Task: estimate the WC result for Ga2PAs (P3m1) (+1% biaxial strain in the (0001) plane).
Answer: strain-induced change in total energy 2.343 meV/atom and mean in-plane stress (negative in compression) 1.746 GPa